Calculated properties

La1 Ni6 Si4 (P-6m2) was studied in r²SCAN, where its modulus of elasticity in shear equals 75 GPa and its Young's modulus of elasticity equals 197 GPa.

Within r²SCAN+rVV10, Nd3SbTe2 (Immm) is found to have an atomic volume of 32 A^3/atom.

the (110) chalcopyrite CaGeN2 surface was studied in r²SCAN+rVV10, where its valence band maximum below the vacuum level equals 4.6 eV.

Bi5Ga2O12 (C2/m) was studied in r²SCAN+rVV10 (remark: the magnetic order is undecided), where its maximum on-site magnetic moment equals 0.09 μB, its net magnetization equals 0.04 T, its unsigned degree of spin polarisation at E_F equals 73 % and its ferromagnetic stabilization energy relative to the lowest competing magnetic order equals 2 meV per magnetic atom.

The (31-3) surface of Ru5Ir7 (Cm) was studied in r²SCAN, where its surface formation energy equals 2.6 J m-2.

A neutral Al monovacancy (VAl) in hexagonal GdPdAl was studied in r²SCAN, where its change in net magnetic moment per vacancy equals 0.46 μB.

Ga3 Mg2 Mn1 (Cmcm) (double counting: following, kelvin: 600) was studied in r²SCAN+DMFT at 600 K, paramagnetic, where its DMFT bandgap E_g in the PM phase equals 0.0 eV, its largest screened local moment along one axis from paramagnetic DMFT equals 2.43 μB and its maximum root-mean-square z component of the instantaneous local moment in DMFT equals 2.96 μB.

Within r²SCAN+rVV10, the (100) Cr1 Te5 surface (P2/m) is found to have a surface formation energy of 0.2 J m-2.

Within r²SCAN+U+rVV10, Cl9 Cs3 Mo2 (P6_3/mmc) is found to have a maximum on-site magnetic moment of 2.05 μB, a net magnetization of 0.00 T and a ferromagnetic stabilization energy relative to the lowest competing magnetic order of -50 meV per magnetic atom.

Within r²SCAN+U, B8 Co3 Cu9 O24 (P1) is found to have an atomic volume of 10 A^3/atom.

Within the study of a defect (r²SCAN, along one configuration coordinate), Sn on the As site (SnAs) in As3 Be2 P1 Si2 (C2) is found to have a full width at half maximum of the defect emission at room temperature of 0.21 eV and a total Huang-Rhys (HR) factor of the defect centre of 2.4.

The (111) surface of BaIrAs2 (Cmcm) was studied in r²SCAN+rVV10, where its surface formation energy equals 0.9 J m-2.